Ru2Ca2BC (space group P4mm) by WC (remark: doubtful: it includes the strain energy of another functional's geometry) → energy of mixing from CaRuB and CaRuC in the P4/nmm structure -4.403 meV/atom
Ca4Ru4B3C (space group I4mm) by DFT (LDA) (remark: doubtful: it includes the strain energy of another functional's geometry) → energy of mixing from CaRuB and CaRuC in the P4/nmm structure -1.101 meV/atom